At the r2SCAN meta-GGA level, a TaRu/SiGe(001) Schottky junction shows an interface energy of 0.31 J/m².

According to r²SCAN+rVV10 with HSE06 band edges, Pd(111) on LaInO3(001) (orthorhombic perovskite structure) has an electron barrier of 1.98 eV.

According to r²SCAN+rVV10, a SrZrN2(10-14)/B(01-12) junction has a work of separation of 2.61 J/m², a shortest distance across of 1.52 Å and an interface dipole of -2.62 eV.

At the r²SCAN with HSE06 band edges level, a Rh/3C-SiC(110) Schottky junction (remark: this method failed its lab check) shows an electron barrier of 0.96 eV and a hole barrier of 1.26 eV.